transition-state theory on r²SCAN+rVV10 run on methylated amorphous SiO2 (a model of SiOCH), with 2.8 Si-CH3 and 1.4 OH per nm², triisobutylaluminium adsorbed, 1.45 nm² cell (remark: not checked against measurements; crowded by its periodic images; one patch of a glass that a learned potential made; the slab may have a lower form) finished: Arrhenius activation energy of molecular desorption (250 °C) = 1.20 eV, log10 of the prefactor of molecular desorption in s⁻¹ (250 °C) = 20.0, log10 of the rate constant of molecular desorption in s⁻¹ (150 °C) = 5.7, log10 of the rate constant of molecular desorption in s⁻¹ (250 °C) = 8.5, log10 of the rate constant of molecular desorption in s⁻¹ (350 °C) = 10.3, log10 of the rate constant of molecular desorption in s⁻¹ (450 °C) = 11.6
rev-vdW-DF2 run on Cl on Se's site beside Cl on Se's site in the same plane in free-standing monolayer 2H-WSe2 (remark: such values missed their lab check) finished: transition level above valence band (0/-1) = 1.57 eV, transition level below conduction band (0/-1) = 0.03 eV, transition level relative to the vacuum level (0/-1) = -3.75 eV
r²SCAN run on Mo at the (10-11)[1-210] symmetric tilt grain boundary in hcp Ru, substituting for Ru, 2.53 solute atoms per nm² finished: shortest Mo-Ru distance = 2.63 Å, Bader charge of the Mo solute = 0.85 e, expansion normal to the boundary, relative to the clean one = 0.03 Å
PBE0-D3(BJ)//ωB97X-D3(BJ) run on dissociative electron attachment to gas-phase MoOI2 yielding O⁻ and MoI2 (remark: not checked against measurements) finished: thermochemical threshold energy at 0 K = 4.99 eV
harmonic transition-state theory on optB88-vdW//rev-vdW-DF2 run on reaction Al(acac)(CH3)2* → Al(acac)(CH3)* + CH3* on Rh(211), acac: acetylacetonate (remark: the same calculation in rev-vdW-DF2 missed its lab check on barriers; an earlier saddle may be higher) finished: log10 of the forward rate constant in s⁻¹ (200 °C) = 13.0, log10 of the forward rate constant in s⁻¹ (300 °C) = 12.9, log10 of the forward rate constant in s⁻¹ (400 °C) = 12.8, log10 of the backward rate constant in s⁻¹ (300 °C, per site at unit coverages) = 3.9, log10 of the reaction probability per collision from the gas (300 °C) = 0.0
transition-state theory on optB88-vdW//r²SCAN+rVV10 run on clean Mo(110) surface, reaction SiMe3(NMe2) → C5H14NSi* + H* (by C-H scission; SiMe3(NMe2) = (dimethylamino)trimethylsilane), 1.12 nm² cell, gas at 10 Pa (remark: r2SCAN+rVV10 missed its lab check on sticking probabilities; assumes that the H is carried off) finished: log10 of the net rate per site in s⁻¹, ignoring competing reactions (150 °C) = 4.4, log10 of the net rate per site in s⁻¹, ignoring competing reactions (250 °C) = 4.2, log10 of the net rate per site in s⁻¹, ignoring competing reactions (350 °C) = 3.6, log10 of the net rate per site in s⁻¹, ignoring competing reactions (450 °C) = 2.9
PBE0-D3(BJ) run on gaseous [Cu(OH)]2 finished: shortest Cu-O distance (centre to ligand) = 1.758 Å, longest Cu-O distance (centre to ligand) = 1.880 Å, intrinsic atomic orbital charge on the central Cu = 0.63 e, Bader charge on the central Cu = 0.62 e, distance between the two central atoms = 2.392 Å
r²SCAN-D4//ωB97X-D3(BJ) run on gas-phase dissociative electron attachment e⁻ + FeCpH(CO) → FeH(CO) + Cp⁻ (remark: not checked against measurements) finished: thermochemical threshold energy at 0 K = 1.62 eV
LAK on r²SCAN geometries run on low-density amorphous InGaZnO4 (5.53 g/cm³), O atom (bonded to 1 In and 2 Ga; 2.76 Å from the defect) (the higher in coupling of 2 such) at an O vacancy holding two H (charge +2; as one H on metal and a hydroxyl; the missing O was bonded to 2 In, 1 Ga and 1 Zn; nearest metals Ga at 1.7 Å, Zn at 2.0 Å, In at 2.6 Å, In at 2.9 Å and Ga at 3.1 Å) (remark: such values missed their lab check; a learned potential made the glass) finished: quadrupole coupling C_Q of ¹⁷O = 5.74 MHz
transition-state theory on HSE06-D3(BJ)//r²SCAN+rVV10 run on a-Si3N4 with an areal density of 4.3 per nm² for NH2 and 4.3 per nm² for NH, reaction FC6H4NH2 → C6H5FN* + H* (by N-H scission, opening one of the surface's Si-N bonds), 1.16 nm² cell, gas at 10 Pa (remark: r2SCAN+rVV10 missed its lab check on sticking probabilities; a lower path may exist; its edge-sharing tetrahedra may be unusually reactive; one patch of a glass that a learned potential made; the adsorbed and transition states count from slightly different forms of the surface; the slab has a lower form) finished: Arrhenius activation energy of the reaction from the adsorbed state (250 °C) = 1.47 eV, log10 of the rate constant of the reaction from the adsorbed state in s⁻¹ (250 °C) = -2.1, log10 of the forward rate per site in s⁻¹, ignoring the reverse reaction (250 °C) = -6.8
harmonic transition-state theory on RPBE//rev-vdW-DF2 run on surface dissociation step C2H4* + * → CH2CH* + H* on Al/Co-terminated CoAl(110) finished: log10 of the forward rate constant in s⁻¹ (200 °C) = 10.6, log10 of the forward rate constant in s⁻¹ (300 °C) = 11.1, log10 of the forward rate constant in s⁻¹ (400 °C) = 11.4, log10 of the backward rate constant in s⁻¹ (300 °C, per site at unit coverages) = 8.3, log10 of the reaction probability per collision from the gas (300 °C) = -0.9
scalar-relativistic r²SCAN run on pair of neutral B and Tl atoms in vacuum, lowest electronic state found, spin-unrestricted finished: expectation value of S² (0.5 Å apart) = 0.00, expectation value of S² (0.6 Å apart) = 2.01, expectation value of S² (0.7 Å apart) = 2.01, expectation value of S² (0.8 Å apart) = 2.01, expectation value of S² (0.9 Å apart) = 2.01, expectation value of S² (1 Å apart) = 2.01
r²SCAN+rVV10 run on silicon-rich a-SiN:H ([H] = 13 at.%, cell composition Si52N56H16), reaction Si-Si + HF → Si-F + H-Si of one molecule with one Si-Si bond, at one 2.6 Å bond picked for a low transition state, with the attacked Si bonded to 2 N and 2 Si, and the leaving Si to 1 N and 3 Si at angles of 109°, 112° and 126° to the bond, at the transition state (remark: the glass is a bond-switching model) finished: imaginary wavenumber with the rest of the glass held still = 680 cm-1, distance from the attacked Si to the leaving Si = 2.88 Å, distance from the attacked Si to the molecule's F = 2.08 Å, distance from the molecule's F to the transferred H = 1.12 Å, distance from the leaving Si to the transferred H = 1.89 Å
r²SCAN on HSE06 geometries run on baddeleyite-type HfO2, Co in an interstitial position (Co_i), charge +2, spin 1/2, about Ci symmetry, nucleus: Hf with 7 O at 2.05 to 2.23 Å and 1 Co at 2.53 Å, 2.53 Å from the atom with the most spin, mean of 2 alike finished: net spin on the atom (in its Voronoi cell) = -0.004 electrons
HSE06 run on tetragonal SrTiO3, Cu substitutional on Ti (Cu_Ti), charge -1, spin 1, about C1 symmetry, nucleus: O with 1 Ti at 1.93 Å, 1 Cu at 1.97 Å and 4 Sr at 2.68 to 2.75 Å, 1.97 Å from the atom with the most spin, mean of 3 alike (remark: some of the distortion may be the host's own) finished: principal ¹⁷O hyperfine value (smallest in size) = -18.1 MHz, principal ¹⁷O hyperfine value (middle in size) = -18.1 MHz, principal ¹⁷O hyperfine value (largest in size) = -56.4 MHz, core-polarization part of the isotropic ¹⁷O hyperfine coupling = 10.3 MHz
ωB97M-V//ωB97X-D3(BJ) run on PF3 elimination from gaseous Ni(CO)3(PF3)⁺ yielding Ni(CO)3⁺ (remark: not checked against measurements; far from the other functionals; the double hybrid and the other functionals disagree) finished: dissociation energy at 0 K = 0.72 eV
PBE0-D3(BJ) run on gaseous WCl5(thf), thf: tetrahydrofuran finished: shortest W-Cl distance (centre to ligand) = 2.258 Å, longest W-Cl distance (centre to ligand) = 2.311 Å, W-O distance (centre to ligand) = 2.141 Å, intrinsic atomic orbital charge on the central W = 1.31 e, Bader charge on the central W = 2.43 e
r²SCAN run on N on O's site in amorphous Ga-Zn oxide (Ga:Zn = 2:1), charge 0, with N bonded to Ga at 1.86 Å, Ga at 1.91 Å, Zn at 1.92 Å (remark: a learned potential made the glass) finished: Bader charge of that N = -1.20 e
transition-state theory on optB88-vdW//r²SCAN+rVV10 (no better than guessing on published processes) run on bare Cu(111) versus hydroxylated monoclinic ZrO2(-111), with 4.5 bridging OH per nm², initial uptake of (cyclopentadienyl)tris(dimethylamido)hafnium with no inhibitor, precursor at 10 Pa (remark: r2SCAN+rVV10 missed its lab check on sticking probabilities; first steps on ideal surfaces, not a film's selectivity; this approach missed its lab check on selectivity; uptake on Cu(111) may be too high) finished: log10 of the uptake rate on Cu(111) over that on ZrO2 (150 °C) = -0.1, log10 of the uptake rate on Cu(111) over that on ZrO2 (250 °C) = -0.7, log10 of the uptake rate on Cu(111) over that on ZrO2 (350 °C) = -0.9
r²SCAN+rVV10//rev-vdW-DF2 run on atomic N adsorbate on the Si-terminated PtSi(011) slab (axis setting b < a < c) (remark: the same calculation in rev-vdW-DF2 missed its lab check; the surface itself rearranges) finished: formation energy (against NH3(g) and H2(g)) = 1.56 eV
rev-vdW-DF2//r²SCAN+rVV10 run on HBr adsorbate on a fluorinated α-Al2O3(0001) slab, 15.3 bridging F atoms/nm², coverage 0.73 per nm², intact (remark: not checked against measurements) finished: adsorption energy (negative if bound) = -0.13 eV
HSE06-D3(BJ)//r²SCAN+rVV10 run on bilayer-stepped 4H-SiC(000-1):H surface, reaction AlCH3(g) + H* → AlH(CH3)* (insertion in a surface bond) at a surface Si atom at a step's edge, 2.62 nm² cell (remark: not checked against measurements) finished: activation barrier (from the adsorbed state) = 1.27 eV, transition-state energy (relative to the separated reactants) = 0.61 eV, reverse barrier = 1.98 eV
transition-state theory on rev-vdW-DF2//r²SCAN+rVV10 run on clean Pt(111) surface, Mo(C6H6)2 adsorbed, 1.07 nm² cell, gas at 10 Pa (remark: this method missed its lab check on desorption; crowded by its periodic images; its electronic state is in doubt; the adsorbed molecule has a nearly broken bond) finished: log10 of the equilibrium fractional coverage by the intact molecule, ignoring reactions (250 °C) = 0.0
rev-vdW-DF2 run on the reaction CH3CHC* → CH2CHC* + H* on N-terminated ε-TaN(10-11) finished: C-H distance in the transition state (breaking bond) = 1.60 Å, magnitude of the transition state's imaginary frequency (rigid slab) = 976 cm-1, net Bader charge on the adsorbate in the transition state = -1.30 e, zero-point correction to the forward barrier = -0.11 eV